Relaxed structures from a DFT study of these cases:
- an N vacancy with added F near the interface of SiO2 on GaN(1-100)
- an N vacancy near the interface of SiO2 on GaN(1-100)

They can include metastable forms and reference structures, such as a clean host or a free molecule. Learned potentials proposed many of the starting structures, and made any amorphous part.

A periodic cell (FGa80H4N79O70Si35), relaxed in r2SCAN:
269
Lattice="12.7344 0 0 0 10.3688 0 -0.7418 0.9081 25.2844" pbc="T T T"
N 10.879 4.661 0.429
Ga 10.898 2.689 0.591
N 4.556 4.804 0.593
Ga 10.921 7.898 0.631
Ga 1.383 8.021 0.603
N 10.84 9.852 0.639
N 1.456 10.014 0.597
Ga 1.395 2.774 0.686
N 7.693 4.577 0.693
N 1.383 4.723 0.657
Ga 7.736 7.979 0.661
Ga 4.586 2.854 0.786
Ga 4.537 8.023 0.761
N 4.611 9.981 0.799
Ga 7.725 2.665 0.937
N 7.689 9.947 0.88
Ga 12.51 0.208 1.486
Ga 9.322 5.328 1.539
Ga 12.473 5.395 1.464
N 12.505 2.157 1.568
Ga 6.152 5.397 1.627
Ga 2.961 5.453 1.571
N 6.149 7.339 1.643
N 9.332 7.275 1.607
N 12.538 7.346 1.57
Ga 9.336 0.176 1.707
Ga 2.983 0.255 1.678
N 9.397 2.119 1.717
N 2.978 2.205 1.67
N 2.916 7.394 1.65
Ga 6.139 0.231 1.811
N 6.103 2.17 1.815
N 12.507 4.756 3.337
Ga 12.512 2.795 3.405
N 9.348 4.741 3.406
N 2.975 4.783 3.412
Ga 9.349 7.94 3.44
Ga 12.529 7.979 3.403
N 12.529 9.942 3.359
Ga 2.971 2.828 3.488
Ga 9.374 2.791 3.508
N 6.152 4.771 3.468
Ga 2.947 7.998 3.477
Ga 6.16 7.97 3.483
N 9.351 9.896 3.507
N 2.97 9.954 3.482
Ga 6.15 2.823 3.587
N 6.15 9.918 3.584
Ga 1.356 0.223 4.35
Ga 1.357 5.402 4.318
Ga 10.947 5.39 4.329
Ga 4.545 0.222 4.435
Ga 7.77 0.2 4.428
Ga 10.964 0.194 4.359
N 1.361 2.178 4.362
N 4.541 2.175 4.441
N 7.776 2.158 4.429
N 10.964 2.15 4.397
Ga 4.553 5.415 4.377
Ga 7.768 5.393 4.368
N 7.759 7.336 4.385
N 10.956 7.339 4.36
N 1.359 7.352 4.38
N 4.549 7.359 4.388
Ga 1.375 2.81 6.2
Ga 10.953 2.803 6.221
N 1.378 4.765 6.17
N 4.579 4.769 6.215
N 7.774 4.757 6.208
N 10.949 4.757 6.18
Ga 1.383 7.992 6.212
Ga 4.569 7.994 6.224
Ga 7.764 7.984 6.218
Ga 10.961 7.981 6.2
N 1.38 9.948 6.189
N 4.559 9.943 6.249
N 7.767 9.935 6.248
N 10.959 9.935 6.199
Ga 4.567 2.818 6.255
Ga 7.779 2.806 6.252
N -0.201 2.166 7.14
N 2.963 2.172 7.127
N 6.176 2.172 7.147
Ga -0.203 5.4 7.123
Ga 2.971 5.407 7.106
Ga 6.184 5.403 7.131
Ga 9.369 5.394 7.131
N 9.366 7.344 7.11
N 2.977 7.358 7.138
N 6.164 7.353 7.136
Ga -0.196 10.579 7.128
Ga 2.961 10.589 7.134
Ga 6.163 10.584 7.138
Ga 9.371 10.581 7.127
N 9.369 2.167 7.165
N -0.189 7.35 7.153
Ga 2.984 2.814 8.949
N 2.99 4.767 8.937
Ga 9.373 7.993 8.933
Ga -0.201 2.813 8.966
Ga 6.193 2.821 8.974
Ga 9.367 2.809 9.005
N -0.197 4.768 8.97
N 6.207 4.772 8.976
N 9.377 4.755 8.975
Ga -0.164 7.983 9
Ga 3 8.007 8.977
Ga 6.174 7.994 8.974
N -0.192 9.936 8.956
N 6.164 9.944 8.958
N 9.363 9.95 8.955
N 2.976 9.954 8.963
N 1.393 2.152 9.847
N 4.592 2.169 9.847
Ga 4.589 5.419 9.845
N 7.787 7.337 9.843
N 7.766 2.19 9.939
N 10.96 2.176 9.93
Ga 1.406 5.428 9.868
Ga 7.807 5.385 9.929
Ga 10.951 5.388 9.93
N 10.946 7.338 9.858
N 1.456 7.373 9.948
N 4.579 7.371 9.926
Ga 1.388 10.56 9.9
Ga 4.571 10.58 9.879
Ga 7.755 10.601 9.851
Ga 10.959 10.587 9.868
Ga 1.412 2.824 11.633
Ga 4.595 2.83 11.646
Ga 7.809 8.004 11.637
N 7.736 9.95 11.647
N 1.423 4.789 11.677
N 4.607 4.788 11.651
Ga 10.957 7.985 11.668
N 1.386 9.909 11.726
N 10.947 9.92 11.672
N 4.553 9.954 11.701
Ga 7.758 2.819 11.798
Ga 10.986 2.805 11.778
N 7.847 4.762 11.807
N 10.94 4.757 11.792
Ga 1.483 7.994 11.84
Ga 4.609 8.017 11.778
O -0.165 7.199 12.305
N 3 2.213 12.517
N -0.128 2.067 12.631
N 9.374 2.115 12.633
Ga 3.025 5.399 12.623
Ga 6.187 5.371 12.624
N 6.266 7.322 12.583
N 9.383 7.386 12.637
Ga 6.158 10.533 12.649
Ga 9.336 10.55 12.562
N 6.139 2.135 12.713
Ga -0.159 5.336 12.678
Ga -0.215 10.448 12.685
Ga 2.972 10.6 12.681
Ga 9.412 5.413 12.851
N 3.099 7.39 12.974
H 9.387 2.364 13.625
O 3 4.455 14.145
Si 0.114 2.728 14.241
Si 2.977 2.865 14.16
O -0.087 4.307 14.173
O 6.066 4.431 14.175
Si 6.36 7.947 14.237
O 12.317 9.38 14.166
O 6.091 9.523 14.17
O 9.126 9.766 14.166
H 2.825 10.267 14.151
Si 5.838 2.855 14.317
Si 9.285 8.157 14.263
O 9.667 5.166 14.678
O 1.595 2.309 14.792
O 4.362 2.349 14.816
F 12.279 6.83 14.809
Si 3.549 7.585 14.765
O 7.835 7.572 14.84
O 5.113 7.104 14.884
Si 11.507 8.235 14.96
O 11.777 1.942 15.155
O 6.815 2.242 15.413
O 2.489 6.67 15.57
O 3.656 8.993 15.616
Si 9.695 4.772 16.251
O 11.48 8.465 16.534
O 8.386 3.909 16.597
Si 11.535 2.335 16.708
O 10.944 3.831 16.698
Si 7.349 2.731 16.853
Si 2.308 6.604 17.194
Si 3.707 9.157 17.244
O 10.577 1.2 17.317
O 9.747 6 17.331
O 7.954 1.343 17.386
O 0.216 2.335 17.489
O 0.796 7.043 17.571
O 2.55 10.251 17.587
O 2.752 5.171 17.78
O 3.368 7.667 17.794
Si -0.421 8.087 17.848
O 6.299 3.321 17.931
O 5.06 9.566 18.046
Si 9.265 1.026 18.232
O 0.074 9.53 18.345
O 9.171 9.896 18.777
Si 1.495 10.085 18.809
Si 9.965 6.541 18.85
O 11.288 7.467 18.907
Si 0.52 2.463 19.076
O 4.105 3.341 19.246
Si 2.886 4.393 19.197
Si 5.641 2.849 19.334
O 8.659 7.409 19.29
O 5.836 1.269 19.429
O 9.323 2.142 19.41
O 1.496 3.658 19.423
Si 5.524 10.075 19.537
O 1.239 1.103 19.582
O 2.108 8.934 19.744
O 11.876 2.824 19.803
Si 8.469 8.915 19.854
O 10.278 5.424 19.992
O 6.884 9.287 20.001
O 3.001 5.402 20.443
Si 10.531 2.282 20.48
O 4.305 10.016 20.628
O 6.355 3.4 20.691
O 10.868 0.797 20.961
Si 3.079 9.014 21.019
O 5.513 5.778 21.148
O 9.335 9.047 21.242
O 8.143 5.22 21.317
O 3.869 7.676 21.332
Si 9.726 4.932 21.431
Si 3.972 6.106 21.493
O 10.05 3.352 21.583
Si 6.644 4.715 21.575
O 12.028 8.926 21.796
Si 10.658 9.814 21.809
O 2.019 9.269 22.19
O 10.376 5.649 22.762
Si 0.529 9.298 22.812
O 3.509 5.746 23.027
O 0.242 10.878 23.146
O 6.536 4.619 23.195
O 10.496 10.345 23.322
O 2.604 0.901 23.832
O 8.201 11.017 23.799
O 8.253 6.488 23.911
O 5.417 11.056 23.867
Si 9.859 6.394 24.116
O 5.616 6.815 24.129
Si 6.854 5.803 24.247
O 0.518 8.408 24.155
Si 9.735 0.993 24.279
Si 1.07 1.286 24.262
Si 4.018 6.582 24.32
O 10.097 2.554 24.363
O 0.772 2.851 24.361
O 10.396 7.869 24.353
H 7.085 8.688 24.439
Si 6.855 1.143 24.526
Si 4.018 1.287 24.482
O 4.083 2.88 24.526
O 3.433 8.055 24.484
O 6.977 2.713 24.656
H 0.668 5.964 24.973

A periodic cell (FGa80H4N79O70Si35, charge +2), relaxed in HSE06:
269
Lattice="12.7344 0 0 0 10.3688 0 -0.7418 0.9081 25.2844" pbc="T T T"
N 10.889 4.693 0.437
Ga 10.903 2.719 0.592
N 4.569 4.829 0.631
Ga 10.931 7.927 0.645
Ga 1.391 8.038 0.606
N 10.852 9.879 0.641
N 1.462 10.027 0.604
Ga 1.401 2.789 0.678
N 7.709 4.604 0.708
N 1.391 4.741 0.672
Ga 7.737 8.01 0.687
Ga 4.59 2.873 0.795
Ga 4.547 8.051 0.793
N 4.618 10.005 0.825
Ga 7.729 2.689 0.934
N 7.696 9.977 0.903
Ga 12.518 0.233 1.482
Ga 9.333 5.357 1.542
Ga 12.48 5.42 1.465
N 12.51 2.182 1.575
Ga 6.165 5.42 1.642
Ga 2.965 5.475 1.585
N 9.342 7.305 1.626
N 12.547 7.371 1.59
Ga 9.346 0.205 1.708
Ga 2.985 0.277 1.681
N 9.402 2.149 1.725
N 2.979 2.228 1.682
N 2.919 7.415 1.674
N 6.156 7.363 1.679
Ga 6.145 0.262 1.823
N 6.111 2.2 1.83
Ga 12.51 2.822 3.403
N 2.97 4.81 3.438
N 9.347 4.773 3.425
N 12.505 4.785 3.355
Ga 9.351 7.97 3.45
Ga 12.531 8.007 3.411
N 12.527 9.971 3.374
Ga 9.371 2.82 3.509
Ga 2.966 2.854 3.491
N 6.151 4.801 3.495
Ga 2.941 8.025 3.489
Ga 6.157 7.998 3.502
N 9.352 9.928 3.522
N 2.966 9.982 3.499
Ga 6.149 2.852 3.594
N 6.148 9.947 3.606
Ga 1.351 5.43 4.326
Ga 10.946 5.42 4.333
Ga 7.769 0.23 4.432
Ga 10.962 0.226 4.361
Ga 1.352 0.253 4.351
Ga 4.541 0.25 4.439
N 1.356 2.208 4.38
N 7.774 2.188 4.447
N 10.961 2.183 4.412
Ga 4.547 5.443 4.387
Ga 7.767 5.421 4.376
N 1.354 7.382 4.413
N 4.541 7.388 4.419
N 7.761 7.366 4.411
N 10.958 7.37 4.389
N 4.537 2.204 4.457
Ga 1.364 2.845 6.201
Ga 10.942 2.839 6.221
N 1.363 4.801 6.199
N 4.559 4.804 6.244
N 7.762 4.792 6.236
N 10.941 4.795 6.206
Ga 1.37 8.028 6.227
Ga 4.554 8.026 6.238
Ga 7.753 8.018 6.224
Ga 10.958 8.019 6.21
N 1.369 9.983 6.212
N 10.95 9.971 6.223
Ga 4.556 2.85 6.257
Ga 7.765 2.838 6.254
N 4.55 9.975 6.271
N 7.759 9.968 6.272
Ga 2.953 0.257 7.132
N 2.951 2.209 7.147
Ga 2.952 5.438 7.122
Ga 6.166 5.436 7.137
Ga 9.357 5.425 7.134
Ga 12.52 5.44 7.132
N 9.363 7.378 7.137
Ga -0.206 10.621 7.128
Ga 6.153 10.62 7.142
Ga 9.36 10.621 7.13
N 6.164 2.207 7.166
N 9.358 2.205 7.185
N 12.52 2.206 7.16
N -0.197 7.393 7.212
N 2.955 7.391 7.186
N 6.152 7.388 7.163
Ga 9.335 8.036 8.921
Ga -0.218 2.863 8.963
Ga 2.973 2.858 8.951
Ga 6.168 2.857 8.978
Ga 9.336 2.857 9.003
N -0.218 4.82 9.005
N 2.953 4.816 8.981
N 6.173 4.812 8.998
N 9.357 4.806 9.005
Ga -0.177 8.047 9.031
Ga 2.992 8.045 8.994
Ga 6.15 8.036 8.977
N -0.206 9.987 8.99
N 2.962 9.985 8.98
N 6.15 9.983 8.983
N 9.352 9.987 8.987
N 1.374 2.207 9.858
N 4.569 2.208 9.87
N 10.936 2.233 9.94
Ga 7.769 5.425 9.927
Ga 10.93 5.411 9.948
Ga 1.374 5.453 9.906
Ga 4.562 5.454 9.867
N 7.77 7.384 9.87
N 10.949 7.377 9.933
Ga 1.387 10.624 9.881
Ga 4.557 10.62 9.886
Ga 7.735 10.648 9.862
Ga 10.942 10.661 9.856
N 7.745 2.232 9.956
N 4.556 7.41 9.971
N 1.417 7.411 10.074
Ga 1.398 2.841 11.64
Ga 7.726 8.063 11.644
Ga 10.635 8.167 11.58
Ga 4.57 2.872 11.661
N 1.357 4.842 11.741
N 4.557 4.829 11.683
N 1.411 9.976 11.732
N 4.534 9.981 11.717
N 7.718 10.004 11.677
N 10.916 10.012 11.71
Ga 10.932 2.821 11.776
Ga 7.709 2.866 11.802
N 7.794 4.808 11.802
N 10.904 4.804 11.828
Ga 1.773 8.139 11.823
Ga 4.637 8.051 11.813
N 2.972 2.256 12.534
N -0.153 2.109 12.626
N 6.246 7.349 12.62
Ga 9.281 10.645 12.618
N 6.1 2.173 12.727
N 9.329 2.189 12.661
Ga 2.998 5.41 12.675
Ga 6.147 5.391 12.653
N 9.307 7.448 12.689
Ga -0.199 10.503 12.659
Ga 6.129 10.586 12.666
Ga 3.001 10.669 12.733
Ga -0.213 5.075 12.778
Ga 9.327 5.441 12.846
N 3.092 7.386 13.08
F -0.358 7.022 13.384
H 9.352 2.47 13.642
O -0.201 9.393 14.132
Si 2.914 2.875 14.187
O 5.985 4.443 14.183
O 2.833 4.459 14.177
O 6.068 9.562 14.174
O 9.176 9.811 14.199
H 2.865 10.258 14.189
Si 0.065 2.632 14.299
Si 5.782 2.872 14.343
O -0.211 4.212 14.339
Si 6.329 7.995 14.265
Si 9.162 8.225 14.296
O 9.464 5.117 14.622
O 1.558 2.235 14.795
O 4.299 2.382 14.823
Si 12.041 8.052 14.783
O 5.164 7.09 14.92
Si 3.603 7.529 14.923
O 7.781 7.64 14.902
O 11.727 1.73 15.083
O 10.498 7.786 15.072
O 6.713 2.205 15.435
O 3.693 8.963 15.688
O 2.78 6.508 15.849
O 0.072 7.345 15.953
Si 9.392 4.694 16.183
O 10.354 3.425 16.422
Si 11.348 2.2 16.595
O 7.922 4.168 16.559
Si 7.279 2.73 16.859
O 8.227 1.486 17.171
O -0.022 2.695 17.277
O 9.772 5.791 17.301
Si 3.902 9.195 17.311
O 10.739 0.959 17.404
Si 2.792 6.431 17.501
Si 0.099 7.597 17.582
O 0.397 9.181 17.652
O 2.785 10.313 17.651
O 3.651 7.722 17.945
O 1.277 6.601 18.041
O 5.286 9.648 18.021
O 6.282 2.981 18.078
O 3.442 5.099 18.119
Si 9.335 1.042 18.218
O 11.486 7.315 18.375
Si 1.459 10.023 18.531
Si 10.126 6.5 18.712
Si 0.425 2.531 18.826
O 8.995 9.981 18.791
O 0.843 1.005 19.097
O 1.634 3.517 19.054
O 8.907 7.461 19.141
O 9.435 2.212 19.326
Si 3.104 4.04 19.32
O 4.135 2.811 19.372
Si 5.721 2.568 19.531
Si 5.636 9.859 19.625
O 1.87 9.026 19.698
O 6.051 1.03 19.837
O 11.95 2.945 19.784
Si 8.541 8.862 19.849
O 10.429 5.56 20.001
O 6.931 8.971 20.061
Si 10.605 2.362 20.443
O 4.321 9.587 20.546
O 6.362 3.416 20.753
O 3.123 4.704 20.777
O 10.912 0.869 20.933
O 3.338 7.25 20.914
Si 2.937 8.788 20.871
O 8.164 5.286 21.195
O 5.482 5.821 21.226
O 9.435 9.064 21.197
Si 9.755 5.023 21.381
O 10.079 3.44 21.513
Si 3.886 5.892 21.524
Si 6.677 4.776 21.563
O 12.064 8.961 21.785
Si 10.718 9.882 21.788
O 2.064 9.144 22.166
O 10.346 5.704 22.755
Si 0.58 9.273 22.803
O 3.488 5.787 23.099
O 0.307 10.857 23.127
O 6.672 4.675 23.185
O 10.515 10.413 23.293
O 2.625 0.887 23.848
O 8.209 11.031 23.828
O 5.425 11.064 23.891
O 8.269 6.59 23.96
Si 9.872 6.444 24.123
O 5.625 6.822 24.15
O 0.547 8.413 24.164
Si 9.742 1.024 24.278
Si 1.093 1.28 24.26
Si 6.891 5.851 24.261
O 10.09 2.584 24.372
O 0.781 2.84 24.368
Si 4.034 6.613 24.364
O 10.441 7.901 24.378
Si 6.859 1.16 24.541
Si 4.029 1.296 24.497
O 4.077 2.887 24.545
O 3.463 8.086 24.523
H 7.049 8.722 24.459
O 6.956 2.73 24.662
H 0.68 5.988 24.992

A periodic cell (FGa80H4N79O70Si35, charge +2), relaxed in HSE06:
269
Lattice="12.7344 0 0 0 10.3688 0 -0.7418 0.9081 25.2844" pbc="T T T"
N 10.888 4.692 0.44
Ga 10.902 2.717 0.596
N 4.569 4.827 0.629
Ga 10.93 7.924 0.646
Ga 1.392 8.035 0.609
N 10.852 9.877 0.64
N 1.462 10.024 0.603
Ga 1.401 2.786 0.678
N 7.709 4.602 0.71
N 1.391 4.738 0.671
Ga 7.738 8.007 0.689
Ga 4.591 2.87 0.795
Ga 4.548 8.049 0.796
N 4.619 10.003 0.825
Ga 7.73 2.686 0.935
N 7.696 9.974 0.903
Ga 12.518 0.23 1.485
Ga 9.333 5.355 1.547
Ga 12.48 5.416 1.468
N 12.51 2.179 1.574
Ga 6.165 5.418 1.644
Ga 2.965 5.471 1.586
N 9.342 7.302 1.627
N 12.546 7.368 1.589
Ga 9.345 0.202 1.711
Ga 2.985 0.275 1.683
N 9.401 2.145 1.726
N 2.979 2.225 1.68
N 2.919 7.412 1.673
N 6.156 7.361 1.68
Ga 6.145 0.259 1.825
N 6.111 2.197 1.829
Ga 12.51 2.817 3.404
N 2.97 4.805 3.435
N 9.346 4.768 3.425
N 12.504 4.78 3.354
Ga 12.53 8.003 3.413
N 12.526 9.967 3.374
Ga 2.966 2.849 3.491
Ga 9.37 2.816 3.511
N 6.151 4.796 3.493
Ga 2.942 8.02 3.491
Ga 6.158 7.995 3.505
Ga 9.35 7.966 3.453
N 9.351 9.924 3.522
N 2.965 9.977 3.499
Ga 6.148 2.847 3.594
N 6.148 9.943 3.607
Ga 1.351 5.425 4.324
Ga 10.945 5.416 4.333
Ga 1.351 0.247 4.353
Ga 4.54 0.245 4.441
Ga 7.769 0.225 4.436
Ga 10.961 0.221 4.363
N 1.356 2.202 4.377
N 7.773 2.183 4.446
N 10.961 2.177 4.41
Ga 4.548 5.439 4.386
Ga 7.766 5.418 4.377
N 1.354 7.377 4.409
N 4.542 7.384 4.419
N 7.761 7.362 4.414
N 10.956 7.365 4.387
N 4.537 2.199 4.454
Ga 1.364 2.838 6.2
Ga 10.94 2.832 6.22
N 1.364 4.794 6.193
N 4.563 4.797 6.238
N 7.761 4.786 6.232
N 10.937 4.788 6.202
Ga 1.37 8.021 6.227
Ga 4.554 8.02 6.241
Ga 7.754 8.013 6.231
Ga 10.954 8.012 6.212
N 1.367 9.976 6.211
N 10.948 9.965 6.223
Ga 4.556 2.844 6.256
Ga 7.765 2.833 6.255
N 4.548 9.969 6.271
N 7.758 9.963 6.274
N 2.951 2.2 7.141
Ga 2.955 5.433 7.112
Ga 6.167 5.43 7.136
Ga 9.355 5.422 7.132
Ga 12.518 5.431 7.124
N 9.362 7.375 7.144
Ga -0.208 10.613 7.13
Ga 2.95 10.617 7.135
Ga 6.151 10.613 7.144
Ga 9.36 10.613 7.134
N 6.163 2.2 7.165
N 9.357 2.198 7.182
N 12.52 2.198 7.155
N -0.2 7.384 7.202
N 2.956 7.386 7.181
N 6.152 7.382 7.167
Ga 2.972 2.846 8.945
Ga 9.345 8.031 8.94
Ga 9.335 2.847 9.001
Ga -0.22 2.85 8.96
Ga 6.168 2.851 8.977
N -0.22 4.809 8.995
N 2.962 4.803 8.964
N 6.178 4.806 8.997
N 9.352 4.797 8.997
Ga -0.181 8.034 9.024
Ga 2.984 8.036 8.998
Ga 6.151 8.027 8.985
N -0.21 9.976 8.989
N 2.957 9.979 8.984
N 6.146 9.976 8.984
N 9.349 9.983 8.991
N 1.373 2.189 9.851
N 4.568 2.2 9.867
N 10.935 2.22 9.937
Ga 4.564 5.449 9.858
Ga 7.772 5.419 9.929
Ga 10.923 5.419 9.924
Ga 1.383 5.454 9.871
N 7.773 7.376 9.879
N 10.943 7.379 9.934
Ga 1.38 10.603 9.892
Ga 4.551 10.612 9.887
Ga 7.731 10.641 9.861
Ga 10.941 10.64 9.866
N 7.743 2.227 9.958
N 1.418 7.406 10.045
N 4.553 7.402 9.968
Ga 1.407 2.85 11.62
Ga 4.568 2.863 11.658
N 1.387 4.832 11.697
N 4.566 4.821 11.673
Ga 7.746 8.054 11.651
Ga 10.767 8.103 11.652
N 4.523 9.978 11.719
N 7.713 9.995 11.676
N 10.932 9.989 11.726
Ga 10.926 2.842 11.76
Ga 7.708 2.864 11.803
N 7.802 4.808 11.812
N 10.892 4.815 11.806
Ga 4.604 8.046 11.808
N 1.378 9.951 11.754
Ga 1.627 8.075 11.855
N 2.966 2.248 12.529
N -0.156 2.155 12.615
N 9.334 2.182 12.647
Ga 6.147 5.39 12.647
F -0.211 7.224 12.628
N 6.238 7.35 12.613
Ga -0.208 10.561 12.645
Ga 9.287 10.635 12.586
N 6.099 2.169 12.729
Ga -0.196 5.161 12.672
Ga 3.006 5.413 12.651
N 9.338 7.455 12.723
Ga 2.981 10.65 12.725
Ga 6.121 10.579 12.661
Ga 9.335 5.446 12.857
N 3.064 7.386 13.071
H 9.361 2.445 13.632
Si 2.912 2.887 14.174
O 5.989 4.442 14.181
O 2.867 4.472 14.161
O -0.266 9.527 14.23
O 6.046 9.561 14.175
O 9.157 9.837 14.192
H 2.833 10.282 14.193
Si 0.059 2.738 14.265
Si 5.774 2.872 14.341
O -0.183 4.327 14.265
Si 6.297 7.992 14.254
Si 9.12 8.252 14.296
O 9.512 5.151 14.644
O 1.532 2.302 14.787
O 4.29 2.381 14.821
O 5.132 7.087 14.912
Si 3.568 7.526 14.894
O 7.751 7.651 14.903
O 11.698 1.867 15.06
O 10.432 7.896 15.193
Si 11.906 8.435 15.16
O 6.7 2.215 15.446
O 3.664 8.961 15.668
O 2.732 6.526 15.843
O 0.018 7.465 16.038
Si 9.41 4.736 16.203
O 10.406 3.512 16.533
O 7.946 4.176 16.541
Si 11.366 2.255 16.603
Si 7.285 2.751 16.855
O 8.226 1.5 17.172
O 10.738 0.973 17.345
O 0.021 2.658 17.289
O 9.747 5.86 17.312
Si 3.886 9.203 17.285
Si 2.793 6.444 17.488
O 2.752 10.309 17.624
Si 0.099 7.621 17.699
O 0.338 9.224 17.737
O 3.651 7.733 17.93
O 5.261 9.673 18.003
O 6.303 3.026 18.083
O 3.445 5.113 18.1
O 1.285 6.617 18.07
Si 9.349 1.042 18.195
O 11.481 7.318 18.461
Si 1.466 10.053 18.565
Si 0.447 2.551 18.848
Si 10.105 6.502 18.752
O 9.032 9.967 18.756
O 1.629 3.569 19.066
O 0.897 1.04 19.161
O 8.893 7.462 19.189
O 9.459 2.194 19.318
O 4.131 2.822 19.339
Si 3.113 4.062 19.31
Si 5.718 2.591 19.519
Si 5.628 9.883 19.604
O 1.886 9.022 19.695
O 6.048 1.052 19.809
O 11.953 2.962 19.78
Si 8.542 8.889 19.847
O 10.415 5.534 20.012
O 6.932 9.009 20.034
Si 10.619 2.356 20.442
O 4.323 9.61 20.54
O 6.337 3.425 20.759
O 3.155 4.719 20.768
O 10.951 0.868 20.924
O 3.359 7.263 20.913
Si 2.95 8.798 20.878
O 8.165 5.265 21.211
O 5.501 5.843 21.233
O 9.428 9.104 21.195
Si 9.753 5.002 21.4
O 10.079 3.418 21.52
Si 3.905 5.906 21.527
Si 6.672 4.775 21.576
O 12.064 8.957 21.787
Si 10.728 9.892 21.791
O 2.065 9.147 22.163
O 10.351 5.69 22.764
Si 0.582 9.271 22.807
O 3.493 5.794 23.096
O 0.31 10.854 23.126
O 6.657 4.67 23.195
O 10.52 10.427 23.29
O 2.626 0.886 23.848
O 8.21 11.027 23.827
O 5.426 11.062 23.89
O 8.269 6.578 23.953
Si 9.872 6.439 24.129
O 5.627 6.825 24.153
O 0.55 8.409 24.164
Si 9.74 1.026 24.282
Si 1.094 1.278 24.262
Si 6.889 5.85 24.267
O 10.085 2.587 24.373
O 0.78 2.838 24.366
Si 4.036 6.615 24.368
O 10.435 7.9 24.373
Si 6.859 1.156 24.543
Si 4.029 1.294 24.499
O 4.077 2.886 24.543
O 3.465 8.088 24.522
H 7.057 8.719 24.461
O 6.96 2.726 24.662
H 0.679 5.986 24.992
